Calculated properties

formula	symmetry	method	result
tetragonal CaB2C2	I4/mcm, tetragonal	HSE06 hybrid DFT	calculated direct band gap 1.66 eV
monoclinic Cd3PI3	Pm, monoclinic	an optimally tuned hybrid (PBE-based)	tuned SR EXX fraction 24.0 %; spatial spread of the Wannier orbital on which the hybrid functional is tuned 3.81 Å²